{"formula": "β-gallium oxide", "sg": "C2/m, monoclinic", "case": "Mn replacing Ga, 4i site, CN = 6 (O), mean d = 2.00 Å", "xc": "HSE06 hybrid DFT", "distance from the Mn atom to its nearest neighbour, O (charge -1) [Å]": 2.05, "displacement of the Mn atom from the lattice site (charge -1) [Å]": 0.05}
{"formula": "monoclinic zirconia", "case": "Mn replacing Zr", "xc": "HSE06 hybrid DFT", "distance from the Mn atom to its nearest neighbour, O (charge -1) [Å]": 1.87, "displacement of the Mn atom from the lattice site (charge -1) [Å]": 0.28, "distance from the Mn atom to its nearest neighbour, O (charge -2) [Å]": 2.09, "displacement of the Mn atom from the lattice site (charge -2) [Å]": 0.08}
{"formula": "sapphire (alumina)", "case": "Mn replacing Al", "xc": "r2SCAN meta-GGA", "distance from the Mn atom to its nearest neighbour, O (charge -1) [Å]": 1.98, "displacement of the Mn atom from the lattice site (charge -1) [Å]": 0.19}
{"formula": "ZnInGaO4 (indium gallium zinc oxide)", "sg": "R3m, rhombohedral", "case": "Mn replacing Zn", "xc": "HSE06 hybrid DFT", "distance from the Mn atom to its nearest neighbour, O (charge +3) [Å]": 1.70, "displacement of the Mn atom from the lattice site (charge +3) [Å]": 0.07, "distance from the Mn atom to its nearest neighbour, O (charge +2) [Å]": 1.81, "displacement of the Mn atom from the lattice site (charge +2) [Å]": 0.19, "distance from the Mn atom to its nearest neighbour, O (charge +1) [Å]": 1.89, "displacement of the Mn atom from the lattice site (charge +1) [Å]": 0.18}
{"formula": "rutile titanium dioxide", "case": "Mn replacing Ti", "xc": "HSE06 hybrid DFT", "remark": "this charge state isn't settled", "distance from the Mn atom to its nearest neighbour, O (charge -1) [Å]": 1.94, "displacement of the Mn atom from the lattice site (charge -1) [Å]": 0.00, "distance from the Mn atom to its nearest neighbour, O (charge -2) [Å]": 2.08, "displacement of the Mn atom from the lattice site (charge -2) [Å]": 0.00, "distance from the Mn atom to its nearest neighbour, O (charge -3) [Å]": 2.08, "displacement of the Mn atom from the lattice site (charge -3) [Å]": 0.00}
{"formula": "MgO", "sg": "Fm-3m", "case": "interstitial Mn", "xc": "r2SCAN meta-GGA", "remark": "the guest may have taken a host atom's site", "distance from the Mn atom to its nearest neighbour, O (charge +4) [Å]": 1.83}
{"formula": "baddeleyite-type hafnium oxide", "case": "Mn replacing Hf", "xc": "DD-RSH-CAM", "remark": "this charge state isn't settled", "distance from the Mn atom to its nearest neighbour, O (charge +3) [Å]": 1.79, "displacement of the Mn atom from the lattice site (charge +3) [Å]": 0.42, "distance from the Mn atom to its nearest neighbour, O (charge +1) [Å]": 1.84, "displacement of the Mn atom from the lattice site (charge +1) [Å]": 0.29, "distance from the Mn atom to its nearest neighbour, O (charge 0) [Å]": 1.83, "displacement of the Mn atom from the lattice site (charge 0) [Å]": 0.28}
{"formula": "B-Ta2O5", "sg": "C2/c", "case": "Mn on Ta's site", "xc": "r2SCAN meta-GGA", "distance from the Mn atom to its nearest neighbour, O (charge -2) [Å]": 1.83, "displacement of the Mn atom from the lattice site (charge -2) [Å]": 0.10, "distance from the Mn atom to its nearest neighbour, O (charge -3) [Å]": 1.99, "displacement of the Mn atom from the lattice site (charge -3) [Å]": 0.04}